Computed values

We ran phonons at Γ and the response to a field (r2SCAN) on TiAuGa (F-43m) (temperature: 300, bands: hse06, carriers: holes, doping: 19) and found that its zero-frequency dielectric constant ε(0) given to AMSET is 26.0 and its effective polar optical phonon energy is 30 meV.

When CdSb2Zn (Pca2_1) (temperature: 600, bands: hse06, carriers: holes, doping: 19) is calculated with phonons at Γ and the response to a field (r2SCAN), the zero-frequency dielectric constant ε(0) given to AMSET is 30.8 and the effective polar optical phonon energy is 9 meV.

We ran phonons at Γ and the response to a field (r2SCAN) on O2Ti-B (temperature: 300, bands: hse06, carriers: holes, doping: 19) and found that its zero-frequency dielectric constant ε(0) given to AMSET is 30.0 and its effective polar optical phonon energy is 88 meV.

We ran phonons at Γ and the response to a field (r2SCAN+U+rVV10) on Na2Ni3O7 (P-1) (temperature: 600, bands: hse06, carriers: holes, doping: 19) and found that its zero-frequency dielectric constant ε(0) given to AMSET is 10.2 and its effective polar optical phonon energy is 46 meV.